First-principles data

Task: estimate the LDA+SOC result for BaZn₃ (P4/mmm).
Answer: electronic DOS in a window of about ±0.2 eV centered on the Fermi energy 0.593 states/eV per atom

Q: What does DFT-r2SCAN give for NbTi3C2 (Pm)?
A: The electronic DOS in a window of about ±0.2 eV centered on the Fermi energy is 0.685 states/eV per atom, the direction-averaged Drude plasma frequency is 3.933 eV and the ρ × λ (directional average) is 11.52 10⁻¹⁶ Ω m².

Q: What does r²SCAN+rVV10 give for CrAu₂Pd (P4/mmm)?
A: The electronic DOS in a window of about ±0.2 eV centered on the Fermi energy is 0.562 states/eV per atom, the mean magnitude of the group velocity on the Fermi surface is 4.074 10⁵ m/s, the spin polarization around the Fermi energy is 78.72 % and the largest local magnetic moment (spin contribution) is 3.860 μB.

Q: What does DFT-PBEsol give for Hf2Ti2O (P4/mmm) (+1% uniaxial strain along [110])?
A: The electronic DOS in a window of about ±0.2 eV centered on the Fermi energy is 0.841 states/eV per atom, the ΔE vs. the undeformed cell is 0.932 meV atom⁻¹ and the uniaxial stress (+ tensile, − compressive) is 2.224 GPa.

Task: estimate the DFT-HSE06 result for CoCu₂In (P4/mmm) (on the lattice of PdCu2In).
Answer: electronic DOS in a window of about ±0.2 eV centered on the Fermi energy 0.253 states/eV per atom, spin polarization around the Fermi energy -8.53 % and largest local magnetic moment (spin contribution) 2.045 μB

Task: estimate the DFT-HSE06 result for Ti5WIn2 (I4/mmm).
Answer: electronic DOS in a window of about ±0.2 eV centered on the Fermi energy 0.715 states/eV per atom

Task: estimate the r²SCAN+SOC result for Mo₂PdSi₃ (Amm2) (on the lattice of Mo2GeSi3).
Answer: electronic DOS in a window of about ±0.2 eV centered on the Fermi energy 0.720 states/eV per atom

Q: What does DFT-r2SCAN give for Ti₄CoAg (P4/mmm)?
A: The electronic DOS in a window of about ±0.2 eV centered on the Fermi energy is 0.580 states/eV per atom, the spin polarization around the Fermi energy is 7.54 % and the largest local magnetic moment (spin contribution) is 1.175 μB.

Task: estimate the DFT (LDA) result for Mn₃Pb (Fm3̄m) (on the lattice of Mn3Ge) (remark: doubtful).
Answer: electronic DOS in a window of about ±0.2 eV centered on the Fermi energy 0.822 states/eV per atom, mean magnitude of the group velocity on the Fermi surface 1.864 10⁵ m/s, spin polarization around the Fermi energy 79.24 % and largest local magnetic moment (spin contribution) 2.605 μB

Q: What does DFT (LDA) give for Ca₂Au (Cmce) (-1% uniaxial strain along [100])?
A: The electronic DOS in a window of about ±0.2 eV centered on the Fermi energy is 0.803 states/eV per atom.

Q: What does rSCAN give for In₃Au₄Zn (P4/mmm)?
A: The electronic DOS in a window of about ±0.2 eV centered on the Fermi energy is 0.385 states/eV per atom.

Q: What does PBEsol+SOC give for LaYAgZn (F4̄3m)?
A: The electronic DOS in a window of about ±0.2 eV centered on the Fermi energy is 1.063 states/eV per atom, the mean magnitude of the group velocity on the Fermi surface is 2.958 10⁵ m/s, the Hill shear modulus is 23.62 GPa, the Hill Young's modulus EH is 62.91 GPa, the elastic stiffness constant C11 is 81.98 GPa and the elastic stiffness constant C12 is 52.45 GPa.

Q: What does DFT-HSE06 give for Cr₆PdPtN₂ (Fm3̄m) (+2.25% shear strain between [001] and [110])?
A: The electronic DOS in a window of about ±0.2 eV centered on the Fermi energy is 0.304 states/eV per atom, the spin polarization around the Fermi energy is 15.19 %, the largest local magnetic moment (spin contribution) is 2.023 μB, the ΔE vs. the undeformed cell is -341.4 meV atom⁻¹ and the shearing stress is 3.292 GPa.

Task: estimate the r²SCAN+rVV10+SOC result for Mo2PdTe3Se3 (R3).
Answer: electronic DOS in a window of about ±0.2 eV centered on the Fermi energy 0.763 states/eV per atom, largest local magnetic moment (spin contribution) 0.203 μB and largest magnitude of the atomic orbital moment μL 0.025 μB

Q: What does DFT-PBEsol give for AlHf₄N₄ (I4/m)?
A: The electronic DOS in a window of about ±0.2 eV centered on the Fermi energy is 0.418 states/eV per atom.

Q: What does SCAN give for TiNbZn₂ (P4/mmm) (+2% uniaxial strain along [100], other dimensions held)?
A: The electronic DOS in a window of about ±0.2 eV centered on the Fermi energy is 0.615 states/eV per atom and the mean magnitude of the group velocity on the Fermi surface is 4.211 10⁵ m/s.